First-principles data

formula  symmetry  case  functional  remark  surface energy [J m-2]
ZrHfN2  P4/mmm  (110) surface, 11.3 Å film  PET-OMAD-S (machine-learned potential)  -  1.4
(110) rock-salt YBi surface  -  slab thickness = 8.8 Å  WC  doubtful: it includes the strain energy of another functional's geometry  1.0